With HSE06, we obtain for CdMgZn2Se4 (P-42m) (remark: doubtful: it includes the strain energy of another functional's geometry) an E_mix (ref. CdZn3Se4 and CdMg3Se4, both P-43m) of 4.450 meV/atom.